First-principles data

tetragonal CaHfN₂ [I4₁/amd] | r2SCAN | ΔHf: -1.70 eV atom⁻¹
monoclinic LuBrI₂ [P2₁/m] | r2SCAN | ΔHf: -1.82 eV atom⁻¹
hexagonal Sc₂AlN [P6₃/mmc] | r2SCAN+rVV10 | ΔHf: -1.30 eV atom⁻¹
TaWS2Te2 [P3m1] | LDA (remark: doubtful: it includes the strain energy of another functional's geometry) | ΔHf: -0.61 eV atom⁻¹
triclinic PbCuAgGeS₃Se [P1] | WC (remark: doubtful: it includes the strain energy of another functional's geometry) | ΔHf: -0.31 eV atom⁻¹
ZrVIr [Imma] | BEEF-vdW (remark: doubtful: it includes the strain energy of another functional's geometry) | ΔHf: -0.67 eV atom⁻¹
monoclinic In₄GaN₅ [C2/m] | HSE06 | ΔHf: 0.25 eV atom⁻¹
cubic BaPdF₆ (barium hexafluoropalladate) [Fm-3m] | r2SCAN+SOC | ΔHf: -2.52 eV atom⁻¹
CsRbTeF4Br2 [I-4m2] | HSE06 | ΔHf: -2.06 eV atom⁻¹
monoclinic BeZnCd₄S₆ [Cm] | WC (remark: doubtful: it includes the strain energy of another functional's geometry) | ΔHf: -0.72 eV atom⁻¹
monoclinic Mg₆S₅ [C2/m] | r2SCAN | ΔHf: -1.41 eV atom⁻¹
tetragonal SrNi₂P₂ [I4/mmm] | PBEsol | ΔHf: -0.86 eV atom⁻¹